amorphous InGaZnO4 of low density (5.53 g/cm³), O atom (neighbours Ga at 1.84 Å (which has 4 O), Zn at 1.96 Å (4 O), In at 2.15 Å (5 O)), defect-free, quenched sample 4 | r2SCAN ΔSCF (remark: not checked against measurements; a learned potential made the glass) | core-electron binding energy shift ΔCEBE of O 1s from the O mean in the defect-free film: -0.37 eV